Computed values

1. rutile ZnF$_2$ (No. 136), Nd dopant on a Zn site: HSE06 (remark: 4f levels left out) (+/0) donor level above the valence band 6.04 eV, (+/0) donor level below the conduction band 0.11 eV
2. wurtzite InSb, (10$\bar{1}$0) surface, InSb termination above InSb, from the bulk band edges: r2SCAN+rVV10 conduction band minimum below the vacuum level 4.5 eV [measured: InSb (zincblende, F-43m): electron affinity 4.59 eV (298 K)]
3. trigonal ScAgS$_2$ (No. 164), Mg dopant on a Sc site: HSE06 (0/−) acceptor level above the valence band 0.01 eV, (0/−) acceptor level below the conduction band 1.92 eV
4. rhombohedral Ga$_3$O$_7$P (No. 160), Cl dopant on an O site, crystallographic site 9b, atomic coordinates (0.21, 0.79, 0.77): r2SCAN with HSE06 band edges (+/0) donor level above the valence band 5.37 eV, (+/0) donor level below the conduction band 0.06 eV
5. monoclinic OsRbOBr$_4$ (No. 12): r2SCAN+rVV10 exfoliation energy 16.4 meV Å⁻², exfoliation energy 70 meV atom⁻¹, ionisation energy of the monolayer 6.43 eV, monolayer electron affinity 6.12 eV
6. wurtzite GaN (P63mc), P on N's site next to a vacancy of Ga: HSE06 (remark: P_N–v_Ga can rearrange into a lower defect) (−/2−) double acceptor level above the valence band 2.41 eV, (−/2−) double acceptor level below the conduction band 0.78 eV, (2−/3−) triple acceptor level above the valence band 2.90 eV, (2−/3−) triple acceptor level below the conduction band 0.29 eV
7. B-Ta$_2$O$_5$ (No. 15), (20$\bar{1}$) surface, O termination above O (out of 3 O), Ta, O, 2 O (out of 3 O) and Ta: r2SCAN outward shift δz of outer O atoms with respect to mid-slab -2.49 Å
8. monoclinic IrSrO$_4$ (No. 15), (001) surface, O termination above O and SrIr, from the bulk band edges: HSE06 conduction band minimum below the vacuum level 5.4 eV
9. tetragonal AgSrSF (No. 129), Li dopant on a Sr site: DD-RSH-CAM (remark: The perfect crystal gains by a distortion that a defect or a carrier set off in another calculation, so it is probably unstable at 0 K, and these numbers are for the undistorted form) (0/−) acceptor level above the valence band 0.05 eV, (0/−) acceptor level below the conduction band 3.07 eV
10. trigonal Nb$_5$S$_8$ (No. 149), neutral S vacancy defect, Wyckoff position 6l (0.33, 0.0, 0.56), in the S-rich limit: r2SCAN+rVV10 defect formation enthalpy ΔH$_f$ 3.2 eV
11. ErCu3Fe4O12 (Im-3), (100) surface, ending in half a plane of Fe over 2 O, from the bulk band edges: r2SCAN+U (remark: 4f levels left out) E$_{vac}$ − E$_{VBM}$ 6.6 eV
12. orthorhombic AgYBaTe$_3$ (No. 63), Co dopant on an Y site: r2SCAN+rVV10 with HSE06 band edges (remark: further charges may be stable) ZPL energy for hole capture by the -2 charge state 1.00 eV, structural relaxation energy after a defect of charge -2 captures a hole 0.43 eV, mean energy of the phonons coupled to hole capture by a centre of charge -2 11 meV, Huang–Rhys factor S (lower bound, hole capture, q = -2) 38.8, classical barrier for nonradiative hole capture in charge state -2 0.19 eV, luminescence band maximum for radiative capture of a hole by the defect with charge -2 0.57 eV
13. beta-TiLi$_2$O$_3$, (001) surface, a half layer of Li termination above 3 O: r2SCAN calculated surface band gap 3.56 eV
14. orthorhombic Hf$_2$N (No. 58), (100) surface, a half layer of N termination above Hf: r2SCAN outward shift δz of outer N atoms with respect to mid-slab -0.31 Å
15. wollastonite-1A (CaSiO$_3$), O vacancy defect, 2i site at (0.24, 0.63, 0.52), under the growth conditions most favorable for the defect: r2SCAN with HSE06 band edges midgap formation energy 1.30 eV
16. NiSc7Cl12 (R-3), (31-42) surface, ending in Sc over NiSc5Cl12, from the bulk band edges: HSE06 conduction band minimum below the vacuum level 2.9 eV
17. monoclinic HfCu$_2$Te$_3$ (No. 12), Nb dopant on a Hf site, in the growth limit that most favours this defect: r2SCAN with HSE06 band edges midgap formation energy 0.86 eV
18. triclinic W$_2$CuBiO$_8$ (No. 2), (101) surface, O termination above O and O: r2SCAN calculated surface band gap 1.17 eV
19. gamma-Ca2SiO4 (Pnma), (010) surface, ending in half a plane of Ca over O: r2SCAN outward shift δz of outer Ca atoms with respect to mid-slab -0.27 Å
20. TlHg5Cl11 (C2/m), Tl migration by the interstitial mechanism, charge: 1, path: the easiest: HSE06 on a learned potential's paths activation barrier for hopping 0.75 eV
21. hexagonal IrAl$_2$In$_2$Ba$_5$O$_{13}$Cl (No. 194), (10$\bar{1}$0) surface, Ba$_4$Al$_2$O$_3$Cl termination above 2 O, from the bulk band edges: r2SCAN conduction band minimum below the vacuum level 3.8 eV
22. tetragonal SnMgCu$_2$Te$_4$ (No. 82), N dopant on a Te site, in the growth limit that most favours this defect: r2SCAN+rVV10 with HSE06 band edges formation energy E$_f$ of the defect with charge 0 for a Fermi level at the top of the valence band 2.97 eV, formation energy E$_f$ of the defect with charge -1 for a Fermi level at the top of the valence band 3.02 eV
23. monoclinic Zn$_2$Li$_3$SbO$_6$ (No. 12), F dopant on an O site, 4i Wyckoff site with reduced coordinates (0.26, 0, 0.73): r2SCAN with HSE06 band edges no. of unpaired electrons for defect charge +1 0.00, no. of unpaired electrons for defect charge 0 1, no. of unpaired electrons for defect charge -1 0.00
24. monoclinic CuAgGeSe$_3$ (No. 9), Ni dopant on a Cu site, in the growth limit that most favours this defect: r2SCAN with HSE06 band edges formation energy E$_f$ of the defect with charge 0 for a Fermi level at the top of the valence band 0.62 eV, formation energy E$_f$ of the defect with charge -1 for a Fermi level at the top of the valence band 1.55 eV